Calculated properties

Within PBEsol, rhombohedral In3Ga3AlP7 (R3m) is found to have an effective mass of electrons of 0.10 m_0.
monoclinic SrSe4 (C2/c) was studied in OFR2, where its effective mass of electrons equals 0.28 m_0.
rhombohedral HfNF (R-3m) was studied in optB88-vdW, where its effective mass of electrons equals 0.99 m_0.
trigonal AlPSiS (P3m1) was studied in LDA, where its effective mass of electrons equals 0.47 m_0.
Within PBEsol, Mg3Zn2HgS6 (P3m1) is found to have an effective mass of electrons of 0.19 m_0.
tetragonal Fr2NaScBr2Cl4 (I4/mmm) was studied in PBEsol (remark: doubtful), where its effective mass of electrons equals 2.51 m_0.
Within HSE06, monoclinic SrSeF6 (C2/m) (remark: doubtful) is found to have an effective mass of electrons of 1.20 m_0.
orthorhombic Rb2CuAuO4 (Amm2) was studied in r²SCAN+D3(BJ), where its effective mass of electrons equals 1.61 m_0.